Computed values

bare monoclinic HfO2(-111), Hf atom (in C9H17HfN2; bonded to 2 N and 5 C, and to 3 O of the surface) of the adsorbed product of the step HfCp(NMe2)3 → Hf(C5H5)(NMe2)2* + NMe2*, coverage 0.76 per nm² by PBEsol ΔSCF on r²SCAN+rVV10 geometries (remark: not checked against measurements; the product may have lower forms; less sure for a transition metal in a compound) → core-level Hf 4f7/2 binding-energy shift (relative to Hf bonded to 3 N and 5 C in gaseous HfCp(NMe2)3) 1.19 eV